DFT results

VLaN₂ [No. 152] by HSE06 -> calculated band gap 0.00 eV
Ba₂CN₂BrI [No. 1] by DD-r2SCANH -> calculated band gap 6.13 eV
Pb2CdSTe2 [P-3m1], (11-20) surface, 8.7 Å film by HSE06 -> calculated band gap 1.51 eV
KCuS [Pnma], (001) surface, 6.2 Å film by HSE06 -> calculated band gap 2.91 eV